| Crystal | System | Functional | Remark | Result |
|---|---|---|---|---|
| amorphous indium gallium zinc oxide with an atomic ratio of In:Ga:Zn = 1:3:6 | Zn atom (bonded to 4 O at 1.95 to 2.13 Å), pristine, quenched model 4 | LAK on r2SCAN geometries | such values missed their lab check; a learned potential made the glass | quadrupole coupling C_Q of ⁶⁷Zn -22.8 MHz |
| amorphous SiO2 with 4.1 OH/nm² | reaction O-H* + Ru(cymene)(chd) → O-Ru(cymene)(chd·H)* (Ru(cymene)(chd) = (1,3-cyclohexadiene)(p-cymene)ruthenium) at a full inhibitor layer of (dimethylamino)trimethylsilane (bound by SiMe3(NMe2) + H* → SiC3H9* + C2H7N; 2.8 per nm²), less one molecule per cell,, 1.45 nm² supercell, gas pressure 10 Pa | transition-state theory on ωB97M-V//r2SCAN+rVV10 | not checked against measurements; an unconfirmed saddle; one patch of a glass that a learned potential made; the slab has a lower form; with estimated vibrations | Arrhenius activation energy of the reaction from the adsorbed state (250 °C) 1.16 eV; log10 of the rate constant of the reaction from the adsorbed state in s⁻¹ (250 °C) 0.8; log10 of the reverse rate constant in s⁻¹ (250 °C) 8.8; log10 of the forward rate per site in s⁻¹, ignoring the reverse reaction (250 °C) -4.9 |
| hydroxylated β-Ga2O3(010) with a terminal-OH coverage of 5.8 per nm² and a bridging-OH coverage of 5.8 per nm² | reaction O-H* + ZnCl2 → O-ZnCl* + HCl (first ligand exchange), 1.37 nm² supercell | r2SCAN+rVV10 | this method missed its lab check on barriers; a higher saddle may lie on the way; a lower path may exist; the saddle covers only a later part of the step | activation barrier (from the start of the path) 1.14 eV; transition-state energy (relative to the separated reactants) -0.72 eV; reverse barrier (from the adsorbed products) 0.59 eV |
| a Ge dangling bond (backed by three Ge) near the interface of Al2O3 on Ge(001) | 0.7 Å into the Ge from interface 1, the upper (001) face of Ge against Al2O3, total charge +1, reaction: among the atoms of Ge-H + H in a bond of the channel, a step that breaks Ge-Ge, Ge-H, Ge-O and Ge-H and forms Ge-Ge, Ge-O and O-H | hybrid DFT (HSE06) | one path at one site in one model; a more direct path may be much lower; an end point may not be fully relaxed; more than one step, with one saddle converged; the path dips below its end; not checked against measurements | reverse barrier 1.85 eV |
| clean C54-TiSi2(001) slab | Si atom (in Cl3Si; bonded to 3 Cl, and to Si of the surface) of reacted SiCl4 (split into Cl3Si (on Si and Ti) and Cl (on Ti)), surface concentration Γ = 0.64 nm⁻² | r2SCAN ΔSCF on r2SCAN+rVV10 geometries | not checked against measurements; the thin slab distorts; the surface is metastable, as it has a lower form; other products may be lower | core-level Si 2p3/2 binding-energy shift (relative to Si bonded to 4 Cl in gaseous SiCl4, after adding the adsorbate-free surface's work function) -4.30 eV; initial-state part of the Si 2p3/2 shift (relative to Si bonded to 4 Cl in gaseous SiCl4, after adding the adsorbate-free surface's work function) -1.34 eV; final-state (screening) part of the Si 2p3/2 shift (relative to Si bonded to 4 Cl in gaseous SiCl4, after adding the adsorbate-free surface's work function) -2.96 eV |
| single F-for-O substitution in an amorphous oxide with cation composition In:Ga:Zn = 1:3:2 | O site originally coordinated by three Ga at 1.86, 1.87 and 2.19 Å and one In at 2.30 Å | DD-PBE0 | a learned potential made the glass; not checked against measurements; one site in one model | reaction energy of filling the O vacancy (negative if favourable) (from ½F2, charge 0 when empty and +1 when filled, Fermi level at the conduction band minimum) -3.40 eV; reaction energy of filling the O vacancy (negative if favourable) (from ½F2, charge +2 when empty and +1 when filled, Fermi level at the conduction band minimum) -4.96 eV |
| sinoite (disilicon dinitride oxide) | Ti in an interstitial position, using elemental reference phases for the atomic chemical potentials | rev-vdW-DF2 with HSE06 band edges | a lower state may be missing; an unsure finite-size correction; not checked against measurements | formation energy with Fermi level in mid gap 2.77 eV; most stable charge with Fermi level in mid gap 2 e |
| bare Ru(0001) | band of the antisymmetric Mo-O stretch of O bonded to Mo and Ru (one mode per cell) at the reacting site after the step MoO2Cl2 → MoO2Cl* + Cl*, 1.0 nm² cell | r2SCAN+rVV10 | the product may have lower forms | mean length of the stretching bonds 1.778 Å; Cartesian force constant between the bond's two atoms (along the bond) 28.6 eV/Å² |